Simulation summary

PBEsol (partly with r2SCAN force constants) + T-matrix and Boltzmann transport gives Al_{Zn} in ZnTe (zinc telluride) (defects of charge +1, ignoring scattering from mobile carriers) (remark: the same calculation in r2SCAN missed its lab check on dopants that give free carriers; the defect's scattering is probably a little low) a k_L (300 K, defect conc. 1e17 cm⁻³) of 21.6 W/m-K, a phononic thermal conductivity at 300 K with 1 × 10¹⁸ defects per cubic centimeter of 21.6 W/m-K, a lattice thermal conductivity at 300 K for a defect concentration of 1 × 10¹⁹ cm⁻³ of 21.4 W/m-K, a lattice thermal conductivity κ_L (300 K, 1e20 defects/cm³) of 19.6 W/m-K and a lattice thermal conductivity (LTC) with 1 × 10^21 defects/cm^3 at T = 300 K of 12.0 W/m-K. r2SCAN + T-matrix and Boltzmann transport gives Hf_{Al} in AlSb (aluminum antimonide) (defect charge +1, concentration 1e20 cm⁻³, carrier-phonon scattering not included) (remark: this method missed its lab check on dopants that give free carriers) a phonon thermal conductivity at 300 K with the defect's mass mismatch but unchanged force constants of 26.7 W/m-K. r2SCAN + T-matrix and Boltzmann transport gives Mo on Al's site in wurtzite AlN (space group P63mc) (charge -1, 4 unpaired electrons, no free-carrier scattering, 1e20 defects/cm³, averaged over directions) (remark: this method missed its lab check on dopants that give free carriers; leaves out scattering by the defect's spin or reorientation; rough, as an atom is too loosely held to be harmonic) a phonon thermal conductivity at 300 K with the defect's mass mismatch but unchanged force constants of 158 W/m-K. r2SCAN + T-matrix and Boltzmann transport predicts that P_{i} in MgO (magnesium oxide) (defect charge -1, concentration 1e20 cm⁻³, carrier-phonon scattering not included) (remark: this method missed its lab check on dopants that give free carriers; the defect's scattering is probably a little low) has a lattice thermal conductivity κ_L at 300 K with the defect modeled as a massless force-constant perturbation of 30.6 W/m-K. HSE06 (partly with r2SCAN force constants) + T-matrix and Boltzmann transport gives Mn on Si's site in 4H-SiC (space group P63mc) (4H polytype, quasi-cubic (k) Si site, charge -1, 4 unpaired electrons, no free-carrier scattering, averaged over directions) (remark: the same calculation in r2SCAN missed its lab check on dopants that give free carriers; the defect's scattering is probably a little low; leaves out scattering by the defect's spin or reorientation; rough, as its electronic state depends on the k-points) a k_L (300 K, defect conc. 1e17 cm⁻³) of 469 W/m-K, a phononic thermal conductivity at 300 K with 1 × 10¹⁸ defects per cubic centimeter of 448 W/m-K, a lattice thermal conductivity at 300 K for a defect concentration of 1 × 10¹⁹ cm⁻³ of 345 W/m-K and a lattice thermal conductivity κ_L (300 K, 1e20 defects/cm³) of 179 W/m-K. r2SCAN + T-matrix and Boltzmann transport gives Zr_{In} in InN (indium nitride) (direction-averaged, q = +1, n_def = 1e20 cm⁻³, carrier-phonon scattering not included) (remark: this method missed its lab check on dopants that give free carriers; the defect's scattering is probably a little low) a lattice thermal conductivity κ_L at 300 K including only the force-constant perturbation of the defect of 91.5 W/m-K. HSE06 (partly with r2SCAN force constants) + T-matrix and Boltzmann transport predicts that interstitial N in alpha-Al2O3 (space group R-3c) (charge +3, no free-carrier scattering, 1e20 defects/cm³, averaged over directions) (remark: the same calculation in r2SCAN missed its lab check on dopants that give free carriers; the defect's scattering is probably a little low) has a lattice thermal conductivity κ_L at 300 K with the defect modeled as a massless force-constant perturbation of 27.0 W/m-K. r2SCAN + T-matrix and Boltzmann transport predicts that Ce on Ga's site in beta-Ga2O3 (space group C2/m) (octahedral Ga site, charge +1, no free-carrier scattering, averaged over directions) (remark: this method missed its lab check on dopants that give free carriers; the defect's scattering is probably a little low) has a k_L (300 K, defect conc. 1e17 cm⁻³) of 18.7 W/m-K, a phononic thermal conductivity at 300 K with 1 × 10¹⁸ defects per cubic centimeter of 18.6 W/m-K, a lattice thermal conductivity at 300 K for a defect concentration of 1 × 10¹⁹ cm⁻³ of 17.5 W/m-K, a lattice thermal conductivity κ_L (300 K, 1e20 defects/cm³) of 13.0 W/m-K and a lattice thermal conductivity (LTC) with 1 × 10^21 defects/cm^3 at T = 300 K of 6.36 W/m-K.